Calculated properties

| Compound | Space group | System | Functional | Result |
|---|---|---|---|---|
| LiAsTeO6 | P321 | - | r²SCAN+rVV10 | magnetic moment 0.00 μB per atom |
| monoclinic Ge₂WO₂F₆ | Pc | - | r²SCAN+rVV10 | ρ_calc 4.96 g/cm3; E_hull (compound itself excluded from the hull) 20 meV per atom; E_coh 4.90 eV atom⁻¹ |
| (1 0 1)-oriented tetragonal Be₅Sb₂Te₄ surface | I4₁/amd | - | DFT (r2SCAN) | electron work function 5.02 eV |
| Cs3SbS4 | Pnma | (001) surface | r²SCAN+rVV10 | surface formation energy 0.28 J/m^2 |
| (1 0 0)-oriented monoclinic Zn₂Ga₂S₅ surface | P2₁ | - | DFT (r2SCAN) | surface formation energy 0.34 J/m^2 |
| (2 1 3)-oriented tetragonal pentaniobium trisilicide surface | I4/mcm | - | RPBE | DFT-RPBE adsorption energy E_ads of O -2.46 eV |
| SrLa5ZnW2O13Cl5 | P-1 | (100) surface | r²SCAN+rVV10 | surface formation energy 0.72 J/m^2 |
| cubic MgNbRhZn | F-43m | - | DFT (r2SCAN) | ρ_calc 7.77 g/cm3; E_hull (compound itself excluded from the hull) 126 meV per atom; E_coh 4.05 eV atom⁻¹ |